DFT results

- uncovered Cu(111) compared with a SiOCH surrogate, methylated amorphous SiO$_2$ carrying 2.8 Si-bound CH$_3$ and 1.4 OH per nm², initial uptake of (2,4-dimethylpentadienyl)(ethylcyclopentadienyl)ruthenium after the inhibitor (dimethylamino)trimethylsilane (100 Pa; a full layer wherever it stays), precursor supplied at 10 Pa: transition-state theory on r²SCAN+rVV10 (no better than guessing on published processes) (remark: this method missed its lab check on sticking probabilities; first steps on ideal surfaces, not a film's selectivity; one patch of a glass that a learned potential made; the slab may have a lower form; this approach missed its lab check on selectivity; uptake on Cu(111) may be too high; uptake on SiOCH is rough) log10 of the uptake rate on Cu(111) over that on SiOCH (150 °C) 17.8, log10 of the uptake rate on Cu(111) over that on SiOCH (250 °C) 13.5, log10 of the uptake rate on Cu(111) over that on SiOCH (350 °C) 11.2